Calculated properties

| Formula | Space group | Case | Functional | Remark | Result |
|---|---|---|---|---|---|
| SiO2 in a low-density amorphous state | - | reaction Si-O + HF → Si-F + H-O of one molecule with one Si-O bond, single representative site in the absence of the molecule, bond length 1.61 Å, bond angle 146° at O, nearest neighbors 4 O for the attacked Si and 2 Si for the leaving O | r2SCAN+rVV10 | the glass is a bond-switching model | Bader charge on the attacked Si atom 3.26 e; Bader effective charge of the departing O atom -1.63 e |
| an O vacancy in amorphous InGaZnO4 of low density (4.75 g/cm³) | - | 168-atom sample no. 4, Fermi level at the conduction band minimum, against ½O2 | HSE06 (relaxed in HSE06) | a learned potential made the glass; not checked against measurements | E_f at the most stable site (q = +2) 2.72 eV |
| surface reaction CHCHCHCHCH* + O* ⟶ CHCHCHCHC* + OH* on the Ru(10-11) slab | - | - | optB88-vdW//rev-vdW-DF2 | not checked against measurements | Δ_rE for separately adsorbed species -0.09 eV |
| Si adatom on the Si termination of B20-RhSi(110) | - | bulk-truncated surface, most stable termination | r2SCAN + transition-state theory with r2SCAN vibrations | this method missed its lab check on pure metals' adatoms | log10 of the defect diffusion coefficient in cm²/s at 300 °C perpendicular to [001] -9.5; lg(δD) for surface mass transport, δD in cm³/s, T = 100 °C, across [001], stoichiometric crystal -31.3; lg(δD) for surface mass transport, δD in cm³/s, T = 300 °C, across [001], stoichiometric crystal -23.6; lg(δD) for surface mass transport, δD in cm³/s, T = 400 °C, across [001], stoichiometric crystal -21.4 |
| silicon carbide | P63mc, no. 186 | Ga_Si at the (4,4) quadruple Shockley stacking fault (4SSF) on (0001), polytype 4H, Zhdanov numbers along the outward normal of the Si face, net charge -1 | r2SCAN (VASP) | not checked against measurements; uncertain by about 0.01 eV from the potential step across the fault | segregation energy (on the site nearest the fault plane, negative if bound, from the bulk's hexagonal site, from the side of the polar fault on which the guest's energy is lower) 0.129 eV |
| β-silicon nitride | P63/m, no. 176 | interstitial B atom (B_{i}), direction-averaged, q = +1, n_def = 1e20 cm⁻³, carrier-phonon scattering not included | PBEsol (partly with r2SCAN force constants) + T-matrix and Boltzmann transport | the same calculation in r2SCAN missed its lab check on dopants that give free carriers; the defect's scattering is probably a little low; this method makes the pure crystal's conductivity far too high | κ_L at 200 K 122 W/(m·K); κ_L at 400 K 65.9 W/(m·K); κ_L at 600 K 45.9 W/(m·K) |
| the reaction WOI2* → WOI* + I* on Si-terminated tetragonal WSi2(112) | - | - | optB88-vdW//rev-vdW-DF2 | the same calculation in rev-vdW-DF2 missed its lab check; the surface itself rearranges; no saddle, as the path falls straight to the products; the top lies below the separated reactants or products | energy of the highest point on the proposed path relative to the adsorbed reactant -0.05 eV |
| TiN(111), with a full layer of O in the places of the next N, and H on one O in three | - | reaction O-H* + MoOF4 → O-MoOF3* + HF, 0.93 nm² cell | optB88-vdW//r2SCAN+rVV10 | r2SCAN+rVV10 missed its lab check on barriers | E_TS relative to the separated reactants -1.15 eV |
| Al on In's site with added H near the interface of amorphous HfO2 on amorphous In2O3 | - | 3.0 Å into the amorphous In2O3 from interface 1 | hybrid DFT (HSE06) | one site in one model | net magnetic moment (spin only) in charge state +1 0.00 Bohr magnetons |
| an isolated pair of neutral Mo and W atoms | - | lowest electronic state found, spin-unrestricted | scalar-relativistic r2SCAN | - | expectation value of the S² operator with the atoms 1.4 Å apart 0.30; expectation value of the S² operator with the atoms 1.5 Å apart 0.15; expectation value of the S² operator with the atoms 1.6 Å apart 0.00; expectation value of the S² operator with the atoms 1.8 Å apart 0.00; expectation value of the S² operator with the atoms 2 Å apart 1.64 |
| hydroxylated monoclinic HfO2(-111), with 2.3 terminal OH and 2.3 bridging OH per nm² | - | surface Hf atom (bonded to 7 O; 1.6 Å below the adsorbate-free surface's top heavy atom) beside reacted SiMe3Cl (split into C3H9Si (on O) and Cl (on Hf)), coverage 0.76 per nm² | PBEsol ΔSCF on r2SCAN+rVV10 geometries | its lab check passed, but had no case like this; other products may be lower; less sure for a transition metal in a compound | Hf 4f7/2 BE shift from the substrate signal 0.20 eV |
| amorphous In-Ga oxide (In:Ga = 2:1) | - | In atom (neighbours O at 2.02, 2.09 and 2.16 Å; nearest metal In at 3.21 Å; 1.88 Å from the defect) with the most spin in its sphere at an O vacancy (charge +1; the missing O was bonded to 3 In; nearest metals In at 1.9 Å, In at 2.1 Å, In at 2.3 Å, In at 3.4 Å and In at 3.4 Å) | DFT (r2SCAN) | not checked against measurements; a learned potential made the glass; this method's Ga and In couplings were 30 to 70% too small in two measured radicals; the isotropic part lacks core polarization; this form is never the stable one in HSE06 | A_iso(¹¹⁵In) 2916 MHz; A_min(¹¹⁵In) (hyperfine principal value of smallest magnitude) 2835 MHz; ¹¹⁵In hyperfine interaction along the principal axis of second-strongest coupling 2839 MHz; strongest principal hyperfine coupling to the indium-115 nucleus 3073 MHz |
| N2H4 adsorbed on amorphous Al2O3 with 7.2 F per nm² | - | non-dissociative adsorption, θ = 0.90 nm⁻² | HSE06-D3//r2SCAN+rVV10 | not checked against measurements; one small patch, and a learned potential made the glass; the surface is metastable, as it has a lower form | energy of adsorption, negative when adsorption is favorable -1.84 eV |
| a free-standing (100) film of 6 cation layers cut from monoclinic (P21/c) Hf0.5Zr0.5O2 | - | Hf and Zr in alternate planes, with 1 × (O replaced by 2 F) on each face per 27 Å² cell | r2SCAN+rVV10 | not checked against measurements | mean cation Bader charge Q_B in cation layer 1 from the higher-vacuum-level side 2.66 e; mean cation Bader charge Q_B in cation layer 2 from the higher-vacuum-level side 2.66 e; mean cation Bader charge Q_B in cation layer 3 from the higher-vacuum-level side 2.66 e; mean cation Bader charge Q_B in cation layer 4 from the higher-vacuum-level side 2.66 e; mean cation Bader charge Q_B in cation layer 5 from the higher-vacuum-level side 2.66 e; mean cation Bader charge Q_B in cation layer 6 from the higher-vacuum-level side 2.66 e |
| single gas-phase pair of neutral Na and Pd atoms | - | lowest state found, referenced to the free atoms | scalar-relativistic CCSD(T) | not checked against measurements | interatomic potential at 2 Å 0.095 eV; interatomic potential at 2.2 Å -0.674 eV |
| nickel disilicide | - | type-B ledge (close-packed, with a triangular microfacet as its riser) on the (111)-oriented surface, fluorite structure, unreconstructed, terrace ending in a whole Si-Ni-Si layer, one layer high, from the vicinal (331) surface with terraces 7.7 Å wide, second lowest-energy edge termination in PBEsol at midway chemical potentials, whose least coordinated atom is Ni with 4 neighbours, with 1 fewer Si atom per period than the crystal and its terraces would have | LDA on rescaled PBEsol geometries | such dipoles came out smaller than the few measured ones | step-induced dipole moment μ per edge repeat (μ > 0 lowers the work function) -0.182 D |